DFT results

With r2SCAN, we obtain for a Zn atom (neighbours O at 1.91, 1.97, 2.01 and 2.12 Å; nearest metal Ga at 3.08 Å) in amorphous oxide of Ga and Zn in the atomic ratio 2:1 (pristine, quenched model 5) (remark: not checked against measurements; a learned potential made the glass) an initial-state Zn 1s core-level binding energy shift relative to the Zn average in the defect-free film of -0.22 eV.
Calculations on a Zn atom (bonded to 4 O; 3.58 Å from the defect) at an O vacancy holding one H (charge -1; as H on metal; the missing O was bonded to 2 In and 1 Zn; nearest metals In at 1.7 Å, Zn at 1.8 Å, In at 2.6 Å, Zn at 2.8 Å and In at 3.0 Å) in amorphous In-Zn oxide (In:Zn = 1:5) with r2SCAN (remark: not checked against measurements; a learned potential made the glass; it may ionize in a larger cell; metals trap two of the electrons, and in HSE06 such forms are almost never as stable as charge +1; without the cell's charged background, about 0.2 eV higher per unit of positive charge; with the core hole its sign may differ) yield an initial-state Zn 1s core-level binding energy shift relative to the Zn average in the defect-free film of -0.30 eV and an initial-state ΔBE(Zn 1s) vs. the same atom without the defect of 0.09 eV.
Calculations on a Zn atom (neighbours O at 1.97, 2.01, 2.06, 2.10 and 2.16 Å; nearest metal Ga at 3.01 Å) in amorphous mixed oxide of indium, gallium and zinc in the atomic proportions 3:2:1 (pristine, quenched model 6) with r2SCAN (remark: not checked against measurements; a learned potential made the glass) yield an initial-state Zn 1s core-level binding energy shift relative to the Zn average in the defect-free film of -0.09 eV.
Calculations on a Zn atom (bonded to 5 O; 3.18 Å from the defect) at an O vacancy (charge +2; the missing O was bonded to 2 In and 1 Zn; nearest metals Zn at 2.3 Å, In at 2.5 Å, In at 2.9 Å, Zn at 3.2 Å and In at 3.2 Å) in amorphous oxide of In and Zn in the atomic ratio 5:1 with r2SCAN (remark: not checked against measurements; a learned potential made the glass; without the cell's charged background, about 0.2 eV higher per unit of positive charge; with the core hole its sign may differ) yield an initial-state Zn 1s core-level binding energy shift relative to the Zn average in the defect-free film of -0.07 eV and an initial-state ΔBE(Zn 1s) vs. the same atom without the defect of 0.12 eV.
With r2SCAN, we obtain for a Zn atom (bonded to 4 O; 2.22 Å from the defect) at interstitial H (charge +1; as a hydroxyl; nearest metals Zn at 2.2 Å, Zn at 2.4 Å, Zn at 2.4 Å, Zn at 2.5 Å and Zn at 3.2 Å) in amorphous In-Ga-Zn oxide (In:Ga:Zn = 2:1:3) (remark: not checked against measurements; a learned potential made the glass; includes a lasting rearrangement of the glass; without the cell's charged background, about 0.2 eV higher per unit of positive charge; with the core hole its sign may differ) an initial-state Zn 1s core-level binding energy shift relative to the Zn average in the defect-free film of 0.22 eV and an initial-state ΔBE(Zn 1s) vs. the same atom without the defect of 0.15 eV.
Calculations on a Zn atom (bonded to 4 O; 3.70 Å from the defect) at an O vacancy (charge +2; the missing O was bonded to 2 In and 1 Ga; nearest metals Ga at 1.8 Å, In at 2.4 Å, In at 2.6 Å, Zn at 3.2 Å and In at 3.5 Å) in amorphous In-Ga-Zn oxide (In:Ga:Zn = 5:1:6) with r2SCAN (remark: not checked against measurements; a learned potential made the glass; without the cell's charged background, about 0.2 eV higher per unit of positive charge; with the core hole its sign may differ) yield an initial-state Zn 1s core-level binding energy shift relative to the Zn average in the defect-free film of -0.20 eV and an initial-state ΔBE(Zn 1s) vs. the same atom without the defect of -0.03 eV.
Calculations on a Zn atom (bonded to 4 O; 3.11 Å from the defect) at an O vacancy holding one H (charge -1; as H on metal; the missing O was bonded to 3 In and 1 Zn; nearest metals In at 2.1 Å, Zn at 2.3 Å, In at 2.4 Å, In at 2.4 Å and In at 3.1 Å) in amorphous mixed oxide of indium, gallium and zinc in the atomic proportions 1:3:6 with r2SCAN (remark: not checked against measurements; a learned potential made the glass; it may ionize in a larger cell; metals trap two of the electrons, and in HSE06 such forms are almost never as stable as charge +1; without the cell's charged background, about 0.2 eV higher per unit of positive charge; with the core hole its sign may differ) yield an initial-state Zn 1s core-level binding energy shift relative to the Zn average in the defect-free film of 0.16 eV and an initial-state ΔBE(Zn 1s) vs. the same atom without the defect of 0.01 eV.
Calculations on a Zn atom (bonded to 4 O; to 5 O without the defect; 2.14 Å from the defect) at an O vacancy holding one H (charge -1; as H on metal; the missing O was bonded to 1 In and 3 Zn; nearest metals Zn at 1.3 Å, In at 2.0 Å, Zn at 2.1 Å, Zn at 2.3 Å and Zn at 3.1 Å) in amorphous oxide of In and Zn in the atomic ratio 1:3 with r2SCAN (remark: not checked against measurements; a learned potential made the glass; it may ionize in a larger cell; metals trap two of the electrons, and in HSE06 such forms are almost never as stable as charge +1; without the cell's charged background, about 0.2 eV higher per unit of positive charge; with the core hole its sign may differ) yield an initial-state Zn 1s core-level binding energy shift relative to the Zn average in the defect-free film of 0.18 eV and an initial-state ΔBE(Zn 1s) vs. the same atom without the defect of 0.59 eV.
With r2SCAN, we obtain for a Zn atom (bonded to 4 O; 3.96 Å from the defect) at an O vacancy holding one H (charge -1; as H on metal; the missing O was bonded to 2 In and 2 Zn; nearest metals Zn at 1.9 Å, In at 1.9 Å, Zn at 2.4 Å, In at 2.6 Å and Zn at 3.0 Å) in amorphous oxide of In and Zn in the atomic ratio 1:2 (remark: not checked against measurements; a learned potential made the glass; it may ionize in a larger cell; metals trap two of the electrons, and in HSE06 such forms are almost never as stable as charge +1; without the cell's charged background, about 0.2 eV higher per unit of positive charge; with the core hole its sign may differ) an initial-state Zn 1s core-level binding energy shift relative to the Zn average in the defect-free film of -0.05 eV and an initial-state ΔBE(Zn 1s) vs. the same atom without the defect of -0.02 eV.
With r2SCAN, we obtain for a Zn atom (bonded to 4 O; 3.76 Å from the defect) at interstitial H (charge -1; as a hydroxyl; nearest metals Zn at 2.3 Å, Zn at 2.5 Å, Zn at 2.5 Å, Zn at 2.6 Å and Ga at 2.9 Å) in amorphous In-Ga-Zn oxide (In:Ga:Zn = 1:1:4) (remark: not checked against measurements; a learned potential made the glass; it may ionize in a larger cell; metals trap two of the electrons, and in HSE06 such forms are almost never as stable as charge +1; includes a lasting rearrangement of the glass; without the cell's charged background, about 0.2 eV higher per unit of positive charge; with the core hole its sign may differ) an initial-state Zn 1s core-level binding energy shift relative to the Zn average in the defect-free film of -0.14 eV and an initial-state ΔBE(Zn 1s) vs. the same atom without the defect of -0.12 eV.
Calculations on a Zn atom (bonded to 4 O; 3.72 Å from the defect) at an O vacancy with one H 3.7 Å away (charge -1; as H on metal; the missing O was bonded to 1 In and 2 Zn; the metals nearest to the vacant site are Zn at 1.7 Å, In at 1.8 Å, Zn at 1.8 Å, Zn at 3.0 Å and In at 3.4 Å) in amorphous oxide of In and Zn in the atomic ratio 2:1 with r2SCAN (remark: not checked against measurements; a learned potential made the glass; it may ionize in a larger cell; metals trap two of the electrons, and in HSE06 such forms are almost never as stable as charge +1; without the cell's charged background, about 0.2 eV higher per unit of positive charge; with the core hole its sign may differ) yield an initial-state Zn 1s core-level binding energy shift relative to the Zn average in the defect-free film of 0.11 eV and an initial-state ΔBE(Zn 1s) vs. the same atom without the defect of 0.12 eV.
Calculations on a Zn atom (with a share of the trapped electrons; neighbours O at 1.89, 1.98 and 2.27 Å; nearest metal Ga at 2.33 Å; 1.76 Å from the defect) at an O vacancy with one H 3.9 Å away (charge -1; as H on metal; the missing O was bonded to 2 In and 1 Zn; the metals nearest to the vacant site are Ga at 1.1 Å, Zn at 1.8 Å, Zn at 2.0 Å, In at 3.3 Å and Zn at 3.4 Å) in amorphous In-Ga-Zn oxide (In:Ga:Zn = 3:1:1) with r2SCAN (remark: not checked against measurements; a learned potential made the glass; it may ionize in a larger cell; metals trap two of the electrons, and in HSE06 such forms are almost never as stable as charge +1; without the cell's charged background, about 0.2 eV higher per unit of positive charge; with the core hole its sign may differ) yield an initial-state Zn 1s core-level binding energy shift relative to the Zn average in the defect-free film of 0.74 eV and an initial-state ΔBE(Zn 1s) vs. the same atom without the defect of 0.70 eV.
Calculations on a Zn atom (bonded to 4 O; 3.73 Å from the defect) at an O vacancy (charge 0; the missing O was bonded to 2 In and 1 Ga; nearest metals In at 1.3 Å, In at 1.8 Å, Ga at 2.9 Å, Zn at 3.3 Å and Zn at 3.5 Å) in amorphous In-Ga-Zn oxide (In:Ga:Zn = 1:3:2) with r2SCAN (remark: not checked against measurements; a learned potential made the glass; with the core hole its sign may differ) yield an initial-state Zn 1s core-level binding energy shift relative to the Zn average in the defect-free film of 0.12 eV and an initial-state ΔBE(Zn 1s) vs. the same atom without the defect of 0.10 eV.
With r2SCAN, we obtain for a Zn atom (bonded to 4 O; 3.43 Å from the defect) at interstitial H (charge -1; as H on metal; nearest metals Zn at 1.7 Å, In at 1.9 Å, Zn at 2.9 Å, Zn at 3.3 Å and Zn at 3.4 Å) in amorphous In-Zn oxide (In:Zn = 1:1) (remark: not checked against measurements; a learned potential made the glass; usually not the lowest form at this charge; includes a lasting rearrangement of the glass; without the cell's charged background, about 0.2 eV higher per unit of positive charge; with the core hole its sign may differ) an initial-state Zn 1s core-level binding energy shift relative to the Zn average in the defect-free film of -0.16 eV and an initial-state ΔBE(Zn 1s) vs. the same atom without the defect of 0.08 eV.
Calculations on a Zn atom (bonded to 4 O; 3.26 Å from the defect) at an O vacancy (charge 0; the missing O was bonded to 4 Zn; nearest metals Zn at 1.7 Å, Zn at 1.8 Å, Zn at 2.0 Å, Zn at 3.1 Å and Zn at 3.3 Å) in amorphous Ga-Zn oxide (Ga:Zn = 1:2) with r2SCAN (remark: not checked against measurements; a learned potential made the glass; with the core hole its sign may differ) yield an initial-state Zn 1s core-level binding energy shift relative to the Zn average in the defect-free film of -0.27 eV and an initial-state ΔBE(Zn 1s) vs. the same atom without the defect of 0.16 eV.
Calculations on a Zn atom (bonded to 4 O; 3.61 Å from the defect) at interstitial H (charge -1; as a hydroxyl; nearest metals Ga at 2.4 Å, Zn at 2.6 Å, In at 3.0 Å, Ga at 3.1 Å and Ga at 3.5 Å) in amorphous mixed oxide of indium, gallium and zinc in the atomic proportions 1:2:1 with r2SCAN (remark: not checked against measurements; a learned potential made the glass; it may ionize in a larger cell; metals trap two of the electrons, and in HSE06 such forms are almost never as stable as charge +1; without the cell's charged background, about 0.2 eV higher per unit of positive charge; with the core hole its sign may differ) yield an initial-state Zn 1s core-level binding energy shift relative to the Zn average in the defect-free film of -0.55 eV and an initial-state ΔBE(Zn 1s) vs. the same atom without the defect of -0.28 eV.